DFT results

[r2SCAN meta-GGA] ScTi2Pt2In3 in Amm2: C11 = 156 GPa, C12 = 85.1 GPa, C13 = 89.4 GPa, C22 = 207 GPa, C23 = 100 GPa, C33 = 204 GPa
[r2SCAN meta-GGA] BaRh2Si9 in C2/c: C44 = 72.8 GPa, C55 = 82.0 GPa, C66 = 78.4 GPa, C15 = 1.9 GPa, C25 = -2.2 GPa, C35 = -3.5 GPa
[r2SCAN meta-GGA] BiPt2O4 in I41/a: C11 = 207 GPa, C12 = 149 GPa, C13 = 124 GPa, C33 = 295 GPa, C44 = 65.1 GPa, C66 = 77.0 GPa
[r2SCAN meta-GGA] Y2CuGe2 in C2/m: C46 = 3.5 GPa
[r²SCAN+rVV10] BaAgAuGeS4 in C2: C44 = 13.6 GPa, C55 = 17.1 GPa, C66 = 14.0 GPa, C15 = -17.9 GPa, C25 = -0.9 GPa, C35 = -12.4 GPa
[r²SCAN+U] Na3Fe2SbO6 in C2/m: C46 = -17.2 GPa
[r²SCAN+rVV10] BaCa2ZnSe4 in Cmcm: C11 = 96.9 GPa, C12 = 35.9 GPa, C13 = 23.2 GPa, C22 = 80.3 GPa, C23 = 30.6 GPa, C33 = 80.6 GPa
[r2SCAN meta-GGA] YAl5 in P6322: C11 = 126 GPa, C12 = 64.2 GPa, C13 = 51.9 GPa, C33 = 167 GPa, C44 = 52.3 GPa
[r2SCAN meta-GGA] Ag2ZrSe2S in C2/m (remark: elastically unstable): C11 = 94.8 GPa, C12 = 39.3 GPa, C13 = 32.0 GPa, C22 = 81.5 GPa, C23 = 29.1 GPa, C33 = 50.5 GPa
[r2SCAN meta-GGA] BaCaAu2Zn2 in P-3m1: C11 = 84.4 GPa, C12 = 57.8 GPa, C13 = 39.7 GPa, C33 = 47.7 GPa, C44 = 11.6 GPa, C14 = 1.2 GPa
[r2SCAN meta-GGA] Zr3Bi in P21/m: C11 = 116 GPa, C12 = 72.7 GPa, C13 = 70.1 GPa, C22 = 134 GPa, C23 = 79.2 GPa, C33 = 109 GPa
[r²SCAN+rVV10] K2InP2S7 in C2/m (remark: elastically unstable): C11 = 25.2 GPa, C12 = 12.4 GPa, C13 = 11.5 GPa, C22 = 61.7 GPa, C23 = 14.7 GPa, C33 = 35.8 GPa